First-principles data

lithium gallium nitride (Ia-3) was studied in PBEsol, where its lowest optical phonon at the zone centre (negative if imaginary) equals 143.9 cm⁻¹, its mean electronic relative permittivity equals 5.171, its long-wavelength refractive index (mean over directions) equals 2.274 and its birefringence (extraordinary less ordinary index) equals 0.000.
SnGeSi4N8 (I-4) was studied in BEEF-vdW, where its lowest optical phonon at the zone centre (negative if imaginary) equals 148.4 cm⁻¹.
TaIr3Al2 (P63/mmc) was studied in PET-OMAD-S (machine-learned potential), where its lowest optical phonon at the zone centre (negative if imaginary) equals 57.62 cm⁻¹.
Within PBEsol, TiV4Nb (F-43m) is found to have a lowest optical phonon at the zone centre (negative if imaginary) of 147.5 cm⁻¹.
Within PBEsol, Cs2MoI6 (P-3m1) is found to have a lowest optical phonon at the zone centre (negative if imaginary) of 27.81 cm⁻¹.
yttrium orthotantalate (P-4m2) (P = 5 GPa) was studied in SevenNet-0 (machine-learned potential), where its lowest optical phonon at the zone centre (negative if imaginary) equals -99.63 cm⁻¹.
IrCu6 (Fmmm) was studied in PBEsol, where its lowest optical phonon at the zone centre (negative if imaginary) equals -74.43 cm⁻¹.
U2Hf (P6/mmm) was studied in PBEsol, where its lowest optical phonon at the zone centre (negative if imaginary) equals 100.1 cm⁻¹.
MoFe7 (P-6m2) was studied in PET-OMat-S (machine-learned potential), where its lowest optical phonon at the zone centre (negative if imaginary) equals 120.1 cm⁻¹.
CrMo2C2 (R-3m) was studied in PBEsol, where its lowest optical phonon at the zone centre (negative if imaginary) equals 110.9 cm⁻¹.
TiIrGa (P6_3/mmc) was studied in LDA, where its lowest optical phonon at the zone centre (negative if imaginary) equals 45.97 cm⁻¹.
Within SevenNet-l3i5 (machine-learned potential), U3Si2C2 (I4/mmm) is found to have a lowest optical phonon at the zone centre (negative if imaginary) of 84.88 cm⁻¹.